| crystal | symmetry | case | theory | density of states N(E) averaged over approximately E_F ± 0.4 eV [states/eV per atom] |
|---|---|---|---|---|
| rhombohedral intermetallic LaAuGa2 | R-3m | indium dopant on a gallium site (In(Ga)), 1 out of 16 | optB86b-vdW | 0.483 |
| beta-Hg | - | neutral single vacancy (V(Hg)), calculated in a cell of 32 atoms | DFT-HSE06 | 0.195 |